{"compound": "ordered Sn0.5Ge0.5Te", "space_group": "Cm, #8", "method": "GW (G₀W₀@PBE)", "remark": "doubtful: the step to a band edge, which was taken from another method's bands, may not hold here", "calculated band gap [eV]": 0.31}
{"compound": "diamond (C)", "method": "PBE+SOC", "calculated band gap [eV]": 4.16, "experiment": "band gap = 5.33 eV (diamond, 298 K)"}
{"compound": "TiO2", "space_group": "P6_222, #180", "method": "GW (G₀W₀@PBE)", "calculated band gap [eV]": 5.50, "experiment": "TiO2 (anatase, I41/amd): band gap = 3.2 eV"}
{"compound": "Si2CGe", "space_group": "P-4m2", "system": "-2% uniaxial strain along [100]", "method": "GFN1-xTB (tight binding)", "calculated band gap [eV]": 0.00}